Computed values

Compound	Space group	Functional	Result
Ni3La4Ge12	Pmm2, no. 25	r2SCAN	states at the Fermi level per eV per atom of its element (La 5d) 0.41; states at the Fermi level per eV per atom of its element (La 4f) 0.059; states at the Fermi level per eV per atom of its element (Ni 3d) 0.32; states at the Fermi level per eV per atom of its element (Ge 4s) 0.020; states at the Fermi level per eV per atom of its element (Ge 4p) 0.18
MgCu8	I4/mmm	r2SCAN	states at the Fermi level per eV per atom of its element (Cu 3d) 0.090
Au2Cu5Pd5	C2/m, no. 12	r2SCAN	states at the Fermi level per eV per atom of its element (Pd 4d) 0.42; states at the Fermi level per eV per atom of its element (Cu 3d) 0.13; states at the Fermi level per eV per atom of its element (Au 5d) 0.10
Pt12Cr3Hf	P4/mmm, no. 123	r2SCAN	states at the Fermi level per eV per atom of its element (Hf 5d) 0.18; states at the Fermi level per eV per atom of its element (Cr 3d) 1.69; states at the Fermi level per eV per atom of its element (Pt 5d) 1.03